With DFT (r2SCAN), we obtain for a Zn atom (neighbours O at 1.87, 1.89, 2.09 and 2.12 Å; nearest metal In at 2.93 Å; 2.89 Å from the defect) at interstitial H (charge +1; as a hydroxyl; nearest metals In at 2.8 Å, Zn at 2.9 Å, In at 3.0 Å, Zn at 3.0 Å and In at 3.1 Å) in amorphous InGaZnO4 of low density (5.24 g/cm³) (remark: not checked against measurements; a learned potential made the glass; includes a lasting rearrangement of the glass; without the cell's charged background, about 0.2 eV higher per unit of positive charge; with the core hole its sign may differ) an initial-state Zn 1s binding-energy shift (relative to its element's mean in the defect-free film) of 0.07 eV and an initial-state Zn 1s binding-energy shift (relative to the same atom without the defect) of 0.33 eV.